First-principles data

1. reaction Al(C2H5)3* → Al(C2H5)2* + C2H5* on Al/Rh-terminated RhAl(110) precovered with 5.9 Cl per nm², 1.01 nm² surface supercell: optB88-vdW//rev-vdW-DF2 (remark: the same calculation in rev-vdW-DF2 missed its lab check on clean surfaces' barriers; the saddle has no imaginary mode on a rigid slab; the layer rearranges into a higher form than its reference, and a lower one may exist; any barrier to entering the layer is left out) saddle-point energy with respect to the gaseous reactant -0.88 eV
2. tetragonal SiO2 (#92), α-cristobalite type, uniaxial-stress tension in the [110] direction, remaining stresses relaxed: r2SCAN meta-GGA (remark: the structure may change to another form before the highest stress; on a k-mesh that may miss the band edges; past the first instability in r2SCAN) theoretical E_gap (tensile strain = 37.5%) 3.02 eV, theoretical E_gap (tensile strain = 40%) 2.60 eV, theoretical E_gap (tensile strain = 42.5%) 2.16 eV, theoretical E_gap (tensile strain = 45%) 1.72 eV, theoretical E_gap (tensile strain = 47.5%) 1.27 eV, theoretical E_gap (tensile strain = 50%) 0.82 eV
3. dissociative electron ionisation of an isolated SnCl4(PH3) molecule into SnCl3(PH3)⁺, atomic chlorine and 2 outgoing electrons: CCSD(T)//ωB97X-D3(BJ) (remark: not checked against measurements) thermochemical threshold at 0 K 10.36 eV
4. O vacancy near the interface between amorphous Al2O3 and bixbyite In2O3(001), Al2O3 on top, 0.1 Å into the bixbyite In2O3 from interface 2, at a site bonded to 1 Al + 2 In: HSE06 hybrid DFT (remark: one site in one model; a metastable level; this method missed its lab check) ε(+1/0) relative to the valence band maximum of bixbyite In2O3 2.51 eV, transition level below conduction band of bixbyite In2O3 (+1/0) 0.09 eV, ε(+1/0) − E_VBM, a-Al2O3 2.04 eV, separation between the amorphous Al2O3 conduction-band edge and the +1/0 trap level, E_C − E_t 3.39 eV
5. Al(CH3)3 on (CH3)3CN/Mo(321) at a precoverage of 3.0 (CH3)3CN/nm², 1.67 nm² surface supercell: rev-vdW-DF2 (remark: it may split as it lands; the layer has a lower arrangement that the search missed; the search may have missed a lower arrangement of the layer) net charge of the adsorbed species by Bader analysis -0.16 e, work function shift upon adsorption 0.09 eV, wavenumber of the stiffest harmonic adsorbate mode 3039 cm^-1
6. CH4 on clean β-Si3N4(10-10), molecular adsorbate, areal density 0.76 nm⁻²: r²SCAN+rVV10 E_def,surf 0.04 eV, adsorbate distortion energy 0.02 eV, adsorbate-slab interaction energy, excluding deformation energies -0.32 eV, dispersion component of the adsorption energy from the nonlocal correlation functional -0.11 eV, ΔZPE of adsorption 0.03 eV, maximum adsorbate vibrational wavenumber (harmonic approximation) 3165 cm^-1
7. zinc-blende SiGe (#216), Cr interstitial defect, an ordered alloy, charge +1, spin 5/2, about Td symmetry, nucleus: Si with 4 Ge at 2.39 to 2.47 Å and 1 Cr at 2.51 Å, 2.51 Å from the atom with the most spin, mean of 4 alike: r²SCAN on HSE06 geometries (remark: the isotropic part lacks core polarization) isotropic hyperfine interaction with the ²⁹Si nucleus 6.94 MHz, axial spin-dipolar term b of the ²⁹Si A-tensor (A∥ = a_iso + 2b) 0.59 MHz
8. the reaction Ru(hfac)2(CO)2(g) + 18 H2O(g) → Ru(s) + 12 CO2(g) + 13 H2(g) + 12 HF(g), hfac: hexafluoroacetylacetonate: RPBE//rev-vdW-DF2 (remark: this method missed its lab check, putting depositions too far uphill) electronic energy change of the reaction, ΔE -2.50 eV, free energy change of the reaction at 200 °C, 1 bar of each gas -16.37 eV, free energy change of the reaction at 300 °C, 1 bar of each gas -18.67 eV, free energy change of the reaction at 400 °C, 1 bar of each gas -21.00 eV
9. wurtzite GaN with P on 8.33% of the anion sites, stress-free, Ga48P4N44 cell: HSE06 hybrid DFT (remark: not checked against measurements) a-axis lattice parameter 3.240 Å, c-axis lattice parameter 5.270 Å
10. bilayer of GaSe-type Ga2SeTe (Se-Ga-Ga-Te from the bottom) on ZrSe2 in AbC AccA stacking, sites labeled bottom to top, uppercase for anions and lowercase for cations, strained to the same lattice parameter: r²SCAN+rVV10 (remark: not checked against measurements) theoretical bandgap energy 0.37 eV
11. second intermediate in the aqueous cleavage of the Si-O bond of Si(OH)3-OH by water (helped by HF), 3 further explicit waters, etchant at 1 mol/L, associative path; at this point: adduct: B3LYP-D4/C-PCM Si(central)–O(leaving) bond length 1.792 Å
12. amorphous Ga-Zn oxide (Ga:Zn = 1:2), O atom (bonded to 1 Ga and 3 Zn at 1.86 to 2.04 Å), defect-free, quenched sample 4: HSE06 on r²SCAN geometries (remark: such values missed their lab check; a learned potential made the glass) NQCC C_Q for ¹⁷O 2.59 MHz